| Compound | Symmetry | Case | Method | Result | experiment |
|---|---|---|---|---|---|
| CdIn2ZrS6 | I41/amd | - | r²SCAN+rVV10 | theoretical density 4.38 g/cm3; signed distance to the hull of all other phases (positive above) 58 meV atom⁻¹; E$_{coh}$ per atom 4.16 eV atom⁻¹ | - |
| CdCsSe$_3$Y | Cmcm | - | r²SCAN+rVV10 | theoretical density 5.09 g/cm3; signed distance to the hull of all other phases (positive above) -7 meV atom⁻¹; E$_{coh}$ per atom 4.04 eV atom⁻¹ | density 5.114 g/cm³ (orthorhombic, 153 K, calculated from X-ray cell) |
| Ca$_{12}$Ir$_{11}$Tc | P-31m | - | DFT-r2SCAN | theoretical density 7.63 g/cm3; signed distance to the hull of all other phases (positive above) 86 meV atom⁻¹; E$_{coh}$ per atom 4.91 eV atom⁻¹; Fermi-level density of states 0.27 per eV per atom | - |
| Al23GeB8N32 | P1 | - | DFT-r2SCAN | theoretical density 3.29 g/cm3; E$_{coh}$ per atom 5.80 eV atom⁻¹ | - |
| GeS$_2$ | I2$_1$2$_1$2$_1$ | - | r²SCAN+rVV10 | theoretical density 3.37 g/cm3; signed distance to the hull of all other phases (positive above) 32 meV atom⁻¹; E$_{coh}$ per atom 3.77 eV atom⁻¹ | GeS2 (orthorhombic, Fdd2): density 2.94 g/cm³ (287 K); GeS2 (phase not stated): cohesive energy 3.63 eV per atom (heats of formation) |
| Ag$_3$CrF$_6$ | P2$_1$/c | - | DFT-r2SCAN | theoretical density 5.92 g/cm3; signed distance to the hull of all other phases (positive above) -5 meV atom⁻¹; E$_{coh}$ per atom 3.71 eV atom⁻¹ | - |
| AsPZr | C2/m | - | DFT-r2SCAN | theoretical density 5.70 g/cm3; signed distance to the hull of all other phases (positive above) 172 meV atom⁻¹; E$_{coh}$ per atom 4.85 eV atom⁻¹; Fermi-level density of states 0.21 per eV per atom | - |
| B$_3$BaC$_3$FGd | Cmce | - | DFT-r2SCAN | theoretical density 5.73 g/cm3; signed distance to the hull of all other phases (positive above) 4 meV atom⁻¹; E$_{coh}$ per atom 6.46 eV atom⁻¹; Fermi-level density of states 0.11 per eV per atom | - |
| Pd$_3$Se$_8$ | P2$_1$ | - | DFT-r2SCAN | theoretical density 5.53 g/cm3; signed distance to the hull of all other phases (positive above) 11 meV atom⁻¹; E$_{coh}$ per atom 3.21 eV atom⁻¹ | - |
| Ti6Sn2N | Fm-3m | - | DFT-r2SCAN | theoretical density 6.18 g/cm3; signed distance to the hull of all other phases (positive above) 55 meV atom⁻¹; E$_{coh}$ per atom 5.09 eV atom⁻¹; Fermi-level density of states 0.47 per eV per atom | - |
| CaGe | Cmcm | - | DFT-r2SCAN | theoretical density 3.80 g/cm3; signed distance to the hull of all other phases (positive above) -48 meV atom⁻¹; E$_{coh}$ per atom 3.74 eV atom⁻¹; Fermi-level density of states 0.34 per eV per atom | - |
| Al$_2$Ir$_4$Si$_2$Sr | P4/mmm | - | DFT-PBEsol | theoretical density 11.47 g/cm3; signed distance to the hull of all other phases (positive above) 35 meV atom⁻¹; Fermi-level density of states 0.20 per eV per atom | - |
| MnN$_8$ThU$_3$ | I4mm | - | DFT-r2SCAN | theoretical density 11.30 g/cm3; signed distance to the hull of all other phases (positive above) 54 meV atom⁻¹; E$_{coh}$ per atom 6.38 eV atom⁻¹ | - |
| Bi$_2$K$_6$O | C2/m | - | r²SCAN+rVV10 | theoretical density 3.57 g/cm3; signed distance to the hull of all other phases (positive above) 33 meV atom⁻¹; E$_{coh}$ per atom 2.24 eV atom⁻¹ | - |
| Al5Mo7N14 | Cmcm | - | DFT-PBEsol | theoretical density 6.75 g/cm3; signed distance to the hull of all other phases (positive above) 7 meV atom⁻¹; Fermi-level density of states 0.14 per eV per atom | - |
| CrO$_8$Ta$_2$ | Pnma | - | DFT-r2SCAN | theoretical density 5.17 g/cm3; signed distance to the hull of all other phases (positive above) -5 meV atom⁻¹; E$_{coh}$ per atom 6.43 eV atom⁻¹ | - |
| Re$_{23}$Sc$_9$Zr$_4$ | P31m | - | DFT-r2SCAN | theoretical density 13.37 g/cm3; signed distance to the hull of all other phases (positive above) 16 meV atom⁻¹; E$_{coh}$ per atom 6.82 eV atom⁻¹; Fermi-level density of states 0.60 per eV per atom | - |
| HfLaO$_6$Sb | P312 | - | DFT-r2SCAN | theoretical density 6.84 g/cm3; signed distance to the hull of all other phases (positive above) 37 meV atom⁻¹; E$_{coh}$ per atom 6.27 eV atom⁻¹ | - |
| Hf$_6$O$_{13}$Pb | P-1 | - | DFT-r2SCAN | theoretical density 9.97 g/cm3; signed distance to the hull of all other phases (positive above) 40 meV atom⁻¹; E$_{coh}$ per atom 7.40 eV atom⁻¹ | - |
| Hf$_2$N$_5$RbZr$_2$ | R-3m | - | DFT-r2SCAN | theoretical density 8.55 g/cm3; signed distance to the hull of all other phases (positive above) 16 meV atom⁻¹; E$_{coh}$ per atom 6.58 eV atom⁻¹; Fermi-level density of states 0.15 per eV per atom | - |
| CuLiO$_2$ | Cmcm | - | r²SCAN+U | theoretical density 4.54 g/cm3; signed distance to the hull of all other phases (positive above) 22 meV atom⁻¹ | - |
| CaMgAl2Si2N6 | Pc | - | DFT-r2SCAN | theoretical density 3.21 g/cm3; signed distance to the hull of all other phases (positive above) 27 meV atom⁻¹; E$_{coh}$ per atom 5.55 eV atom⁻¹ | - |
| Te$_7$V$_{57}$ | Im-3m | - | DFT-r2SCAN | theoretical density 7.06 g/cm3; signed distance to the hull of all other phases (positive above) 109 meV atom⁻¹; E$_{coh}$ per atom 4.44 eV atom⁻¹; Fermi-level density of states 0.91 per eV per atom | - |
| Ir$_3$Si | P4/mbm | without spin polarization | DFT-r2SCAN | theoretical density 18.35 g/cm3; E$_{coh}$ per atom 6.87 eV atom⁻¹; Fermi-level density of states 0.312 per eV per atom | Ir3Si (SeTl type, I4/mcm): density 18.52 g/cm³ |